Crystal & Symmetry & Case & Functional & Result & experiment \\
\hline
cubic cadmium(II) selenide & F-43m & - & r²SCAN & formation energy from the elements -0.77 eV per atom & CdSe (α, P63mc): formation enthalpy = -146.2 kJ/mol (298.15 K, vapour pressure) \\
LaAgPb$_2$ & P4/nmm & - & r²SCAN & mass per unit volume 9.83 g/cm³; energy relative to the most stable decomposition products 58 meV atom⁻¹; electronic DOS g(E$_F$) 0.52 per eV per atom & - \\
ErMgGa$_3$ & Cmcm & - & r²SCAN & formation energy from the elements -0.50 eV per atom & - \\
PaRhPb & F-43m & - & PET-MAD, Reuss's bound at 300 K, on a structure that the potential relaxed and DFT didn't & Reuss bulk modulus at 300 K from a machine-learning interatomic potential 111.6 GPa & - \\
Na$_2$SbAsSe$_4$ & C2 & - & a fit to the RPA's screening (on r2SCAN's bands) & screening wave vector 1.14 Å⁻¹ & - \\
Pt$_5$HgSe & P4/mmm & - & r2SCAN+rVV10 & mass per unit volume 17.87 g/cm³; energy relative to the most stable decomposition products 174 meV atom⁻¹; cohesive energy 4.83 eV per atom; electronic DOS g(E$_F$) 0.37 per eV per atom & - \\
GeAs$_2$S & Pmn2$_1$ & - & r2SCAN+rVV10 & net spin moment 0.00 μB/atom & - \\
CsNi$_2$Se$_2$ & Cmmm & - & r²SCAN & net spin moment 0.00 μB/atom & - \\
AgMgF$_3$ & R-3 & - & evGW0 from PBE & minimum vertical QP gap in eigenvalue-only self-consistent GW with fixed W (evGW0) 5.78 eV & - \\
HfSeS & P-3m1 & temperature: 300 & r2SCAN+D4 & maximum over directions of the lattice thermal conductivity (LTC) at 300 K using r²SCAN with a dispersion correction 13.3 W/(m K); minimum principal component of κ$_{ph}$(300 K) from the BTE at the r²SCAN level 1.02 W/(m K); ratio of the largest to the smallest principal lattice thermal conductivity at 300 K in r2SCAN with van der Waals interactions 13.0; directionally averaged lattice thermal conductivity κ$_l$ at 300 K for a monoisotopic composition (Peierls–Boltzmann equation, r2SCAN) 9.25 W/(m K); mean phonon Γ/ω (r2SCAN+vdW, 300 K) 2.7 %; fraction of the phonon thermal conductivity carried by interband tunneling at 300 K (r2SCAN BTE) 1 % & - \\
K3Cu2AuAs2 & C2/m & - & r2SCAN+rVV10 with independent particles and HSE06's gap & ε$_∞$ (IPA) 7.83; difference in optical absorption threshold between polarizations 0.91 eV; theoretical maximum solar cell efficiency for a film 500 nm thick 26.9 %; absorption coefficient at 589 nm 6.75 per μm & - \\
LiCaAs & Pnma & temperature: 300 & Boltzmann equation in r2SCAN & κ$_l$,avg (300 K, phonon BTE, r2SCAN) 5.36 W/(m K); fraction of the phonon thermal conductivity carried by interband tunneling at 300 K (r2SCAN BTE) 3 % & - \\
ScZrB2C & R3m & - & PBEsol & intrinsic resistivity at 300 K 15.6 uOhm cm & - \\
chalcopyrite zinc germanium diphosphide & I-42d & - & HSE06 & computed electronic band gap 1.89 eV & band gap = 2.2 eV (chalcopyrite, 0 K, direct) \\
Co$_3$Cu$_2$Be$_2$Al$_2$ & I4mm & - & r²SCAN & mass per unit volume 6.69 g/cm³; cohesive energy 4.35 eV per atom; electronic DOS g(E$_F$) 0.269 per eV per atom & - \\
ScVB$_4$ & Immm & - & PBEsol & intrinsic resistivity at 300 K 10.2 uOhm cm & - \\